DFT results

Ca2IrSi (Amm2, #38) by PBEsol -> bulk modulus B_0 56 GPa
Ti2TaW2N5 (P3m1, #156) by PBEsol -> DOS within ~0.2 eV of E_F 0.402 states/eV per atom, Hill shear modulus 203.5 GPa, Young's modulus (Voigt–Reuss–Hill average) 508.4 GPa, elastic modulus C11 614.6 GPa, elastic modulus C12 183.5 GPa, elastic modulus C13 176.6 GPa